{"formula": "the reaction WO2Cl2* → WOCl2* + O* on Si-terminated tetragonal WSi2(112) precovered with 8.0 Cl per nm²", "case": "1.24 nm² cell", "xc": "rev-vdW-DF2", "remark": "the layer has a lower arrangement that the search missed; the surface itself rearranges; the layer rearranges into a higher form than its reference, and a lower one may exist; may include a further rebuilding of the surface", "W-O bond length in the transition state (breaking bond) [Å]": 2.67, "ν_imag of the transition state (magnitude, slab frozen) [cm⁻¹]": 204, "transition-state net Bader charge of the adsorbate [e]": -3.15, "zero-point vibrational energy correction to the forward reaction barrier [eV]": -0.02}